DFT-HSE06 gives a Mg substitutional on B (MgB) in BN (space group F$\bar{4}$3m, No. 216) (net charge -1 e) a Mg–N distance to the 4 nearest N neighbors of 1.81 Å and a Mg–N stretching force constant for the 4 nearest N neighbors of 21.6 eV/Å².

DFT-HSE06 predicts that a Mg substitutional on Si (MgSi) in β-Si$_{3}$N$_{4}$ (net charge -2 e) (remark: its small supercell probably lowers the symmetry) has a Mg–N distance to the 3 nearest N neighbors of 1.94 Å, a Mg–N stretching force constant for the 3 nearest N neighbors of 10.3 eV/Å², an interatomic distance r(Mg–N) to the 4th closest N atom of 1.95 Å and a k$_{stretch}$(Mg–N) for the 4th nearest N of 9.7 eV/Å².

DFT-HSE06 predicts that a Mg interstitial defect (Mg$_{i}$) in AlN (net charge +2 e) has a Mg–N distance to the 3 nearest N neighbors of 2.00 Å, a Mg–N stretching force constant for the 3 nearest N neighbors of 6.5 eV/Å², a Mg–Al distance to the 3 nearest Al neighbors of 2.27 Å, a Mg–Al stretching force constant for the 3 nearest Al neighbors of 10.7 eV/Å², a Mg–N distance (4th to 6th nearest N atoms) of 2.29 Å and a Mg–N stretching force constant for the 4th to 6th nearest N atoms of -0.6 eV/Å².

DFT-r2SCAN predicts that a Mg interstitial defect (Mg$_{i}$) in GaN (net charge +2 e) has a Mg–N distance to the 3 nearest N neighbors of 2.03 Å, a Mg–N stretching force constant for the 3 nearest N neighbors of 5.7 eV/Å², a Mg–Ga distance to the 3 nearest Ga neighbors of 2.35 Å, a Mg–Ga stretching force constant for the 3 nearest Ga neighbors of 8.8 eV/Å², a Mg–N distance (4th to 6th nearest N atoms) of 2.39 Å and a Mg–N stretching force constant for the 4th to 6th nearest N atoms of -0.8 eV/Å².